DFT results

Crystal, Symmetry, System, Method, Remark, Result, experimental value
Mn1 Nb1 Pt2, I4/mmm, -, PBEsol, not the ground state, bulk modulus 237 GPa, -
Cu4 Mg1 P2, P42/mnm, -2.4% equibiaxial strain in (001), r2SCAN, -, cell volume per atom 13.2 A^3/atom, -
S2 Te1 Zn3, I-4m2, +1.2% equibiaxial strain in (001), Stillinger-Weber (force field), -, cell volume per atom 23.0 A^3/atom, -
K2 Li1 Na1 S1 Se1, Pmm2, "(100) biaxial strain, ε_∥ = +1%, ε_⊥ = 0", r2SCAN, -, mean NN distance 2.923 Å; shortest center-to-vertex distance in the K coordination polyhedron 3.274 Å; distance from K to its farthest first-shell neighbor 3.507 Å, -
Ga1 In3 Sb4, Amm2, -, r²SCANh, -, calculated VBM–CBM gap 0.29 eV, -
Nb1 S4 Sn1, C2/m, -, HSE06+D3(BJ), -, calculated VBM–CBM gap 0.00 eV, -
N2 W1, P-6m2, +1.2% equibiaxial strain in (10-10), LDA, -, calculated E_g^dir 1.316 eV, -
Cl8 Hg2 Pd1 Rb2, C2/m, [010]–[001] shear strain: +0.75%, HSE06, -, calculated VBM–CBM gap 3.37 eV, -
Ag1 Au3 Cs1 P2 Rb1, Cm, -, PBEsol, -, cell volume per atom 31.6 A^3/atom, -
Ca1 S3 Sn2, I4/mmm, [100] axis strained uniaxially by +0.5%, r2SCAN, -, elastic strain energy 0.103 meV per atom; axial stress under uniaxial loading (tensile positive) 0.387 GPa, -
SnGe3Si6, I-4m2, -, vdW-DF2, -, heat of formation 0.10 eV per atom, -
CsCl-type PdAl, -, -, HSE06, -, density of states N(E) averaged over approximately E_F ± 0.2 eV 0.258 states/eV per atom; average v_F 12.74 10⁵ m/s, -
Hf1 O8 Ti1 W2, Cmmm, -, v2-sregTM, -, density of states N(E) averaged over approximately E_F ± 0.4 eV 0.393 states/eV per atom, -
Bi1 Cd1 Cl6 Cs1, P312, -, LDA, -, calculated E_g^dir 3.940 eV, -
wurtzite CdSe, -, [11-20] axis strained uniaxially by +0.75%, r2SCAN, -, lattice parameter a 4.336 Å; unit-cell edge length c 7.065 Å; ρ 5.494 g/cm3; mean NN distance 2.656 Å; shortest center-to-vertex distance in the Se coordination polyhedron 2.656 Å; distance from Se to its farthest first-shell neighbor 2.662 Å, "unstrained CdSe (P63mc): a = 6.05 Å, density = 5.66 g/cm³"
Nb1 O7 Sr2 Ta1, Cm, -3% equibiaxial strain in (001), PBEsol, -, "elastic strain energy 9.966 meV per atom; average in-plane normal stress (+ tensile, − compressive) -3.092 GPa", -